otherwise H-terminated Si(110), reaction PCl3(g) → PCl2* + Cl* (dissociative adsorption) at two bonded surface atoms (bare Si and bare Si), in-plane supercell area 1.25 nm² by r²SCAN+rVV10 (remark: not checked against measurements) -> E$_{ads}$ before reaction (negative = bound) -0.67 eV, reaction energy relative to the separated reactants -3.08 eV
α-cristobalite SiO$_{2}$(101) at a single-silanol coverage of 4.9 groups/nm², etch step (*O)3Si(OH) + H2O(g) → (*O)2Si(OH)2 + *OH (H2O breaking the Si-O back bond, with a neighbouring group of the surface as the proton's relay), A$_{cell}$ = 1.63 nm² by RPBE//r²SCAN+rVV10 (remark: not checked against measurements) -> adsorption energy E$_{ads}$ before reaction (negative = exothermic) -0.40 eV, reaction energy from separated reactants to product 0.99 eV, net energy change from non-interacting reactants to product at the preferred site among those tested 0.32 eV
Si$_{0.5}$Ge$_{0.5}$(100)-2×1 capped with one Cl per dimer atom, etch step Cl2(g) → Cl (held as an anion, near the surface but with no covalent bond to it) + Cl (on the site's own Si and its neighbour Ge), with the surface's Si-Ge parted (the first reaction of Cl2 near the Si-Si back bond of (*Ge)(*GeCl)(*Si)SiCl), 1.22 nm² slab cell by rev-vdW-DF2//r²SCAN+rVV10 (remark: not checked against measurements; one random arrangement of the alloy) -> E$_{ads}$ before reaction (negative = bound) -0.19 eV, reaction energy from the separated reactants to the product -0.27 eV
4H-SiC(0001), with one H on each top Si atom, reaction Si-H* + HfCl4 → Si-HfCl3* + HCl (ligand exchange on a hydrogen-ended surface), in-plane supercell area 0.98 nm² by r²SCAN+rVV10 (remark: not checked against measurements; on the hexagonally stacked one of this polytype's two terraces) -> E$_{ads}$ before reaction (negative = bound) -0.32 eV, overall reaction energy, from separated reactants to separated products 2.22 eV, pre-desorption reaction energy, from separated reactants to adsorbed products 2.02 eV, energy of desorption of the gaseous product 0.20 eV
clean adatom-covered Ge(111)-(2×2) surface, reaction PH3(g) → PH2* + H* (dissociative adsorption; PH2 goes to the Ge rest atom and H to the Ge adatom) at an adatom and the nearest rest atom (bare Ge and bare Ge), in-plane supercell area 1.66 nm² by r²SCAN+rVV10 (remark: not checked against measurements) -> E$_{ads}$ before reaction (negative = bound) -0.24 eV, reaction energy relative to the separated reactants -0.95 eV